DFT results

Crystal, Space group, Case, expt., Method, Remark, Surface energy [J/m²]
SiTi, "Cmmm, no. 65", "(010) face, 6.3 Å film", -, PBEsol, doubtful: it includes the strain energy of another functional's geometry, 1.35
rutile GeO2, "P42/mnm, no. 136", "(001) face, 5.8 Å film", -, MACE-MPA-0+D3(BJ) (machine-learned potential), -, 1.33
LaSbTe, P4/nmm, "(100) surface, 6.5 Å film", -, PBE, doubtful: it includes the strain energy of another functional's geometry, 0.85
LaB6, Pm-3m, "(111) surface, 11.9 Å film", -, LDA, doubtful: it includes the strain energy of another functional's geometry, 1.92
AsIn2Sb, "Pmn21, no. 31", "(100) face, 9.1 Å film", -, PBE, -, 0.37
tetragonal Si2W, -, "(001) face, 15.6 Å film", -, MACE-MPA-0 (machine-learned potential), -, 2.23
Ge2HfPt, "Pmn21, no. 31", "(010) face, 11.5 Å film", -, r2SCAN, -, 1.38
Ag, "Fm-3m, no. 225", "(111) face, 21.5 Å film", Ag (Fm-3m): mean surface energy 1.14 J/m², PBEsol, doubtful: it includes the strain energy of another functional's geometry, 1.01
Fe2CoAu, Pmmm, "(110) surface, 8.7 Å film", -, PET-OMat-S (machine-learned potential), -, 1.50
pyrite-type CuS2, -, "(001) face, 8.7 Å film", -, r2SCAN+D4, doubtful: it includes the strain energy of another functional's geometry, 0.49
InO3Sc, "R3c, no. 161", "(11-20) face, 10.8 Å film", -, SevenNet-l3i5 (machine-learned potential), -, 1.25
BaC2MgO6, "R-3m, no. 166", "(11-20) face, 5.1 Å film", -, PBE+D3(BJ), doubtful: it includes the strain energy of another functional's geometry, 0.90
MoSi8W3, "Cmmm, no. 65", "(010) face, 11.8 Å film", -, r2SCAN, doubtful: it includes the strain energy of another functional's geometry, 2.60
CaI2, "Pnnm, no. 58", "(001) face, 13.7 Å film", -, PET-MAD-S 1.6 (machine-learned potential), -, 0.30
GeN4Si2, "P21/m, no. 11", "(010) face, 5.9 Å film", -, PBE, doubtful: it includes the strain energy of another functional's geometry, 2.33
CePt2Si2, "P4/nmm, no. 129", "(100) face, 8.4 Å film", -, PBEsol, -, 1.57